According to r²SCAN+rVV10 with HSE06 band edges, the Li2S(110) (Fm-3m)/GaN(110) (F-43m) interface has a VBO (Li2S relative to GaN) of -0.0574 eV and a CBO (Li2S relative to GaN) of 1.26 eV.

According to r²SCAN+rVV10 with HSE06 band edges, the TiO2(110) (P42/mnm)/MoSe2(0001) (P63/mmc) interface has a VBO (TiO2 relative to MoSe2) of -2.45 eV and a CBO (TiO2 relative to MoSe2) of -0.482 eV.

At the r²SCAN+rVV10 with HSE06 band edges level, the Ar(110) (Fm-3m)/CuGaS2(110) (I-42d) interface shows a VBO (Ar relative to CuGaS2) of -5.15 eV and a CBO (Ar relative to CuGaS2) of 3.08 eV.

According to r²SCAN+rVV10 with HSE06 band edges, the InAs(110) (F-43m)/LaYO3(001) (Pnma) interface has a VBO (InAs relative to LaYO3) of 2.13 eV and a CBO (InAs relative to LaYO3) of -3.94 eV.

According to r²SCAN+rVV10 with HSE06 band edges, R-3 CaSnF6(01-12) on R-3 MgTiO3(0001) has a VBO (CaSnF6 relative to MgTiO3) of -4.59 eV and a CBO (CaSnF6 relative to MgTiO3) of -1.88 eV.

According to r²SCAN+rVV10 with HSE06 band edges, the Mg4Ta2O9(0001) (P-3c1)/CdTe(111)B (F-43m) interface has a VBO (Mg4Ta2O9 relative to CdTe) of -2.90 eV and a CBO (Mg4Ta2O9 relative to CdTe) of 1.70 eV.

At the r²SCAN+rVV10 with HSE06 band edges level, the KI(100) (Fm-3m)/Sc2O3(100) (Ia-3) interface, lattice match 2 shows a VBO (KI relative to Sc2O3) of 1.18 eV and a CBO (KI relative to Sc2O3) of 0.201 eV.

At the r²SCAN+rVV10 with HSE06 band edges level, the CuCl(110) (F-43m)/Dy2O3(110) (Ia-3) interface (remark: 4f levels left out) shows a VBO (CuCl relative to Dy2O3) of 2.66 eV and a CBO (CuCl relative to Dy2O3) of -0.466 eV.

At the r²SCAN+rVV10 with HSE06 band edges level, the MgF2(110) (P42/mnm)/CaS(100) (Fm-3m) interface, lattice match 2 shows a VBO (MgF2 relative to CaS) of -5.08 eV and a CBO (MgF2 relative to CaS) of 1.16 eV.

According to r²SCAN+rVV10 with HSE06 band edges, the SrGeO3(10-1) (C2/c)/CaMg2As2(0001) (P-3m1) interface has a VBO (SrGeO3 relative to CaMg2As2) of -3.81 eV and a CBO (SrGeO3 relative to CaMg2As2) of -0.385 eV.

According to r²SCAN+rVV10 with HSE06 band edges, the NaF(100) (Fm-3m)/KCl(100) (Fm-3m) interface has a VBO (NaF relative to KCl) of -1.87 eV and a CBO (NaF relative to KCl) of 0.368 eV.

According to r²SCAN+rVV10 with HSE06 band edges, the NaCl(100) (Fm-3m)/ThOSe(001) (P4/nmm) interface, lattice match 2 has a VBO (NaCl relative to ThOSe) of -1.41 eV and a CBO (NaCl relative to ThOSe) of 3.97 eV.

According to r²SCAN+rVV10 with HSE06 band edges, the RbF(100) (Fm-3m)/AlInP2(112) (P-4m2) [zincblende (110)] interface, lattice match 3 has a VBO (RbF relative to AlInP2) of -3.03 eV and a CBO (RbF relative to AlInP2) of 2.52 eV.

At the r²SCAN+rVV10 with HSE06 band edges level, the KMgF3(100) (Pm-3m)/ZnIn2Se4(100) (I-4) interface shows a VBO (KMgF3 relative to ZnIn2Se4) of -2.34 eV and a CBO (KMgF3 relative to ZnIn2Se4) of 5.64 eV.

At the r²SCAN+rVV10 with HSE06 band edges level, the RbCl(100) (Fm-3m)/SrSi6N8(100) (Imm2) interface shows a VBO (RbCl relative to SrSi6N8) of -2.16 eV and a CBO (RbCl relative to SrSi6N8) of -0.307 eV.

At the r²SCAN+rVV10 with HSE06 band edges level, the Al2O3(01-12) (R-3c)/SrWO4(101) (I41/a) interface shows a VBO (Al2O3 relative to SrWO4) of 1.10 eV and a CBO (Al2O3 relative to SrWO4) of 3.35 eV.

According to r²SCAN+rVV10 with HSE06 band edges, the ZnO(11-20) (P63mc)/Si(110) (Fd-3m) interface, lattice match 4 has a VBO (ZnO relative to Si) of -2.30 eV and a CBO (ZnO relative to Si) of -0.890 eV. Measurements on the interface of ZnO with Si find a valence band offset of 3.37 eV (Si's edge is the higher, film, B-doped hydrogenated microcrystalline Si on Al-doped ZnO, corrected for band bending, hard X-ray photoelectron spectroscopy).

At the r²SCAN+rVV10 with HSE06 band edges level, F-43m GaP(110) on P21/m HfSe3(001), fit 2 shows a VBO (GaP relative to HfSe3) of 0.0753 eV and a CBO (GaP relative to HfSe3) of 1.46 eV.

At the r²SCAN+rVV10 with HSE06 band edges level, the AlGaAs2(100) (P-4m2) [zincblende (110)]/RbLaO2(10-14) (R-3m) interface, lattice match 2 shows a VBO (AlGaAs2 relative to RbLaO2) of 1.29 eV and a CBO (AlGaAs2 relative to RbLaO2) of -1.71 eV.

At the r²SCAN+rVV10 with HSE06 band edges level, the ZrO2(100) (P42/nmc)/HfO2(110) (Pca21) interface, lattice match 2 shows a VBO (ZrO2 relative to HfO2) of -0.162 eV and a CBO (ZrO2 relative to HfO2) of -0.510 eV.

According to r²SCAN+rVV10 with HSE06 band edges, Fm-3m KCl(100) on I41/a SrAu2O4(112) has a VBO (KCl relative to SrAu2O4) of -0.379 eV and a CBO (KCl relative to SrAu2O4) of 3.09 eV.

At the r²SCAN+rVV10 with HSE06 band edges level, Cmcm Sr2Ta2O7(010) on Pm-3m BaSnO3(110) shows a VBO (Sr2Ta2O7 relative to BaSnO3) of -0.129 eV and a CBO (Sr2Ta2O7 relative to BaSnO3) of 1.64 eV.

According to r²SCAN+rVV10 with HSE06 band edges, Fm-3m NaBr(110) on R-3 CaSnO3(01-12) has a VBO (NaBr relative to CaSnO3) of 0.493 eV and a CBO (NaBr relative to CaSnO3) of 1.03 eV.

According to r²SCAN+rVV10 with HSE06 band edges, the CaMoO4(001) (I41/a)/Gd2Ti2O7(100) (Fd-3m) interface (remark: 4f levels left out) has a VBO (CaMoO4 relative to Gd2Ti2O7) of 0.429 eV and a CBO (CaMoO4 relative to Gd2Ti2O7) of 0.757 eV.

According to r²SCAN+rVV10 with HSE06 band edges, the ZnS(10-10) (P63mc) [4H polytype]/BiCuS2(001) (Pnma) interface has a VBO (ZnS relative to BiCuS2) of -0.537 eV and a CBO (ZnS relative to BiCuS2) of 1.70 eV.

According to r²SCAN+rVV10 with HSE06 band edges, Fm-3m Ar(100) on R-3 BaSnF6(10-10) has a VBO (Ar relative to BaSnF6) of 0.0735 eV and a CBO (Ar relative to BaSnF6) of 2.73 eV.

At the r²SCAN+rVV10 with HSE06 band edges level, the SrF2(111) (Fm-3m)/MgO2H2(0001) (P-3m1) interface shows a VBO (SrF2 relative to MgO2H2) of -2.87 eV and a CBO (SrF2 relative to MgO2H2) of -0.345 eV.

According to r²SCAN+rVV10 with HSE06 band edges, P-3m1 CaO2H2(0001) on R-3m GeSb2Te4(0001) has a VBO (CaO2H2 relative to GeSb2Te4) of -1.46 eV and a CBO (CaO2H2 relative to GeSb2Te4) of 4.45 eV.

At the r²SCAN+rVV10 with HSE06 band edges level, the SrF2(110) (Fm-3m)/CaSnO3(001) (Pnma) interface shows a VBO (SrF2 relative to CaSnO3) of -1.88 eV and a CBO (SrF2 relative to CaSnO3) of 2.99 eV.

According to r²SCAN+rVV10 with HSE06 band edges, the Ag2ZnSnS4(001) (I-42m)/InGaP2(001) (P-4m2) [zincblende (100)] interface has a VBO (Ag2ZnSnS4 relative to InGaP2) of -1.02 eV and a CBO (Ag2ZnSnS4 relative to InGaP2) of -1.47 eV.

According to r²SCAN+rVV10 with HSE06 band edges, Pnma LaScO3(100) on P4mm BaTiO3(110) has a VBO (LaScO3 relative to BaTiO3) of -0.199 eV and a CBO (LaScO3 relative to BaTiO3) of 2.36 eV.

At the r²SCAN+rVV10 with HSE06 band edges level, the CsICl2(01-12) (R-3m)/BaTiO3(010) (Amm2) interface shows a VBO (CsICl2 relative to BaTiO3) of 0.231 eV and a CBO (CsICl2 relative to BaTiO3) of -0.0785 eV.